Formula & Symmetry & System & Theory & Remark & Result \\
\hline
cubic Hf$_{2}$Pd & Fd$\bar{3}$m, #227 & - & r2SCAN+rVV10 & - & N(E) within ~0.4 eV of E$_{F}$ 0.889 states/eV per atom \\
orthorhombic YMnGe & Pnma, #62 & $\mathrm{Fe_{Mn}}$ center, 1-in-8 replacement & DFT (PBEsol) & - & N(E) within ~0.4 eV of E$_{F}$ 0.806 states/eV per atom; spin polarization near E$_{F}$ 1.61 %; net μ$_{spin}$ per cell 0.816 μ_B; max. atomic spin moment m$_{s}$ 3.082 μ_B \\
monoclinic ZnInAl$_{10}$ & C2/m, #12 & - & M06-SX & - & N(E) within ~0.4 eV of E$_{F}$ 0.267 states/eV per atom \\
SrZn4Si3 & P4/mmm & - & DFT (PBEsol) & - & N(E) within ~0.4 eV of E$_{F}$ 0.220 states/eV per atom \\
PdAu3Ag5Sn3 & P3m1 & Pt substituting for Pd, 1 in 4 & r2SCAN+SOC & - & N(E) within ~0.4 eV of E$_{F}$ 0.327 states/eV per atom \\
tetragonal TiNbMo$_{2}$ & P4/mmm, #123 & $\mathrm{Fe_{Mo}}$ center, 1-in-16 replacement & HSE06 hybrid DFT & - & N(E) within ~0.4 eV of E$_{F}$ 0.915 states/eV per atom \\
tetragonal Rh$_{3}$Ni$_{2}$ & I4/mmm, #139 & $\mathrm{Au_{Rh}}$ center (next to 4 Ni and 8 Rh), 1-in-15 replacement & HSE06 hybrid DFT & - & N(E) within ~0.4 eV of E$_{F}$ 0.919 states/eV per atom \\
A15 Cr$_{3}$Rh & - & $\mathrm{Ru_{Rh}}$ center, 1-in-8 replacement & TPSS & - & N(E) within ~0.4 eV of E$_{F}$ 1.427 states/eV per atom \\
Pd2AuCu3 & P4/mmm & Zn substituting for Pd, 1 in 8 & DFT (PBEsol) & - & N(E) within ~0.4 eV of E$_{F}$ 0.311 states/eV per atom \\
TaW3Se8 & Imm2 & neutral W-on-Se antisite (site 1 of 4), 24-atom cell & HSE06+D3(BJ) & - & N(E) within ~0.4 eV of E$_{F}$ 0.042 states/eV per atom \\
orthorhombic Cu$_{2}$HgGeS$_{2}$Te$_{2}$ & Fmm2, #42 & - & DFT-LDA & doubtful: the average over energy may be far from the value at the Fermi level itself, and can even change the other way & N(E) within ~0.4 eV of E$_{F}$ 0.193 states/eV per atom \\
cubic GdAuCu$_{4}$ & F$\bar{4}$3m, #216 & $\mathrm{Fe_{Cu}}$ center, 1-in-16 replacement & HISS & - & N(E) within ~0.4 eV of E$_{F}$ 0.337 states/eV per atom; spin polarization near E$_{F}$ -13.53 %; net μ$_{spin}$ per cell 32.15 μ_B; max. atomic spin moment m$_{s}$ 7.116 μ_B \\
tetragonal BaIrRhP$_{2}$ & I$\bar{4}$m2, #119 & neutral $\mathrm{Ir_{Rh}}$ center, supercell of 25 atoms & r2SCAN+SOC & - & N(E) within ~0.4 eV of E$_{F}$ 0.502 states/eV per atom \\
tetragonal FeZn$_{2}$ & I4$_{1}$/amd, #141 & - & DFT (PBEsol) & - & N(E) within ~0.4 eV of E$_{F}$ 0.609 states/eV per atom; spin polarization near E$_{F}$ -46.68 %; G$_{VRH}$ 49.79 GPa; VRH Young's modulus 132.8 GPa; C$_{11}$ 164.8 GPa; C$_{12}$ 106.4 GPa \\
Ti5V3Al2N6 & P3m1 & Hf substituting for Ti (site 3 of 5), 5% Hf & r2SCAN+SOC & - & N(E) within ~0.4 eV of E$_{F}$ 0.512 states/eV per atom \\
monoclinic ZrTi$_{3}$Pt$_{4}$Si$_{4}$ & Pm, #6 & neutral $\mathrm{Zr_{Pt}}$ center (site 2 of 4), supercell of 24 atoms & r2SCAN+SOC & - & N(E) within ~0.4 eV of E$_{F}$ 0.484 states/eV per atom \\